Computed values

| Formula | Symmetry | Theory | Result |
|---|---|---|---|
| Zn3CuO4 | No. 221 | r2SCAN | calculated E_gap 0.00 eV |
| SrMg5S6 | No. 12 | PET-OMAD-S (machine-learned potential) | Hill shear modulus 45.06 GPa; Hill Young's modulus E_H 110.9 GPa; maximum zone-centre vibrational frequency of the computational cell 352.0 cm-1; Poisson's ratio (Hill) 0.230; polycrystalline P-wave velocity 6.614 km/s; isotropic aggregate V_S 3.915 km/s |